DFT results

formula  system  functional  remark  isotropic ¹¹⁹Sn hyperfine coupling constant A_iso [MHz]  anisotropic ¹¹⁹Sn hyperfine coupling constant b (A∥ = a + 2b) [MHz]
tetragonal rutile SnO2  gold substitutional on tin (Au_Sn), charge 0, spin 1/2, about C2h symmetry, nucleus: Sn with 6 O at 2.02 to 2.07 Å, 3.75 Å from the atom with the most spin, mean of 2 alike  r2SCAN on HSE06 geometries  the isotropic part lacks core polarization  -13.7  -5.62